AgTi4Te8 [#216] by r²SCAN+rVV10 -> nearest-neighbour bond length d(Ag–Te) 2.67 Å, nearest-neighbour bond length d(Ti–Te) 2.76 Å
Y3Ru2Ir [P4/mmm] by r²SCAN -> nearest-neighbour bond length d(Y–Ru) 2.93 Å, nearest-neighbour bond length d(Y–Ir) 2.96 Å
CrCuAu6 [#123] by r²SCAN -> distance between nearest gold atoms 2.83 Å, nearest-neighbour bond length d(Cu–Au) 2.83 Å, nearest-neighbour bond length d(Cr–Au) 2.88 Å
ScGaS3 [#62] by r²SCAN -> nearest-neighbour bond length d(Ga–S) 2.27 Å, nearest-neighbour bond length d(Sc–S) 2.52 Å
CuPdTeO6 [#15] by r²SCAN+U -> nearest-neighbour bond length d(Te–O) 1.92 Å, nearest-neighbour bond length d(Cu–O) 1.97 Å, nearest-neighbour bond length d(Pd–O) 1.98 Å
Ca2Pt6AsP [#59] by r²SCAN -> nearest-neighbour bond length d(Pt–P) 2.31 Å, nearest-neighbour bond length d(Pt–As) 2.44 Å, nearest-neighbour bond length d(Ca–Pt) 3.04 Å
Ca2FePt3Si4 [P-4m2] by r²SCAN -> nearest-neighbour bond length d(Fe–Si) 2.43 Å, nearest-neighbour bond length d(Pt–Si) 2.43 Å, nearest-neighbour bond length d(Ca–Si) 3.16 Å
BaFe2(PO4)2 [#1] by r²SCAN+U -> nearest-neighbour bond length d(P–O) 1.51 Å, nearest-neighbour bond length d(Fe–O) 2.06 Å, nearest-neighbour bond length d(Ba–O) 2.86 Å
RbLiSeF6 [#149] by r²SCAN -> nearest-neighbour bond length d(Se–F) 1.95 Å, nearest-neighbour bond length d(Li–F) 2.04 Å, nearest-neighbour bond length d(Rb–F) 2.80 Å
K2AcPu3O12 [R-3m] by r²SCAN -> nearest-neighbour bond length d(Pu–O) 1.83 Å, nearest-neighbour bond length d(K–O) 2.68 Å, nearest-neighbour bond length d(Ac–O) 2.74 Å
RbAuUSe2S [#12] by r²SCAN+rVV10 -> nearest-neighbour bond length d(Au–S) 2.45 Å, nearest-neighbour bond length d(Au–Se) 2.53 Å, nearest-neighbour bond length d(U–S) 2.75 Å, nearest-neighbour bond length d(U–Se) 2.85 Å, nearest-neighbour bond length d(Rb–Se) 3.40 Å
Mn5Sb(PO4)6 [P1] by r²SCAN+U -> nearest-neighbour bond length d(P–O) 1.49 Å, nearest-neighbour bond length d(Mn–O) 1.86 Å, nearest-neighbour bond length d(Sb–O) 1.91 Å
Zr2IrGe [#11] by r²SCAN -> nearest-neighbour bond length d(Ir–Ge) 2.64 Å, nearest-neighbour bond length d(Zr–Ir) 2.72 Å
C5H8N6O [#14] by r²SCAN+rVV10 -> nearest-neighbour bond length d(H–N) 1.01 Å, nearest-neighbour bond length d(C–N) 1.16 Å, nearest-neighbour bond length d(C–O) 1.26 Å, distance between nearest carbon atoms 1.39 Å
GdRh2Si2 [#139] by r²SCAN -> nearest-neighbour bond length d(Rh–Si) 2.39 Å, nearest-neighbour bond length d(Gd–Si) 3.12 Å
SrMg14NiO16 [#123] by r²SCAN+U -> nearest-neighbour bond length d(Mg–O) 1.95 Å, nearest-neighbour bond length d(Ni–O) 2.10 Å, nearest-neighbour bond length d(Sr–O) 2.17 Å
WNi4Pd3 [I4/mmm] by r²SCAN -> nearest-neighbour bond length d(Ni–Pd) 2.55 Å, nearest-neighbour bond length d(W–Ni) 2.55 Å
BaCa2Bi2O7 [#139] by r²SCAN -> nearest-neighbour bond length d(Bi–O) 2.14 Å, nearest-neighbour bond length d(Ca–O) 2.28 Å, nearest-neighbour bond length d(Ba–O) 3.14 Å
IrPtSb4 [#14] by r²SCAN -> nearest-neighbour bond length d(Ir–Sb) 2.64 Å, nearest-neighbour bond length d(Pt–Sb) 2.69 Å
Ba8Se3S4 [#12] by r²SCAN+rVV10 -> nearest-neighbour bond length d(Ba–S) 3.15 Å, nearest-neighbour bond length d(Ba–Se) 3.23 Å
Ba8AlSn2 [#12] by r²SCAN -> nearest-neighbour bond length d(Ba–Sn) 3.49 Å, nearest-neighbour bond length d(Ba–Al) 3.55 Å
Tl2HgVCl6 [#87] by r²SCAN+U+rVV10 -> nearest-neighbour bond length d(V–Cl) 2.47 Å, nearest-neighbour bond length d(Hg–Cl) 2.60 Å, nearest-neighbour bond length d(Tl–Cl) 3.22 Å
UTa2O8 [#12] by r²SCAN -> nearest-neighbour bond length d(U–O) 1.84 Å, nearest-neighbour bond length d(Ta–O) 1.89 Å
LaAgAl2Si [#44] by r²SCAN -> nearest-neighbour bond length d(Al–Si) 2.46 Å, nearest-neighbour bond length d(Ag–Al) 2.59 Å, nearest-neighbour bond length d(La–Si) 3.25 Å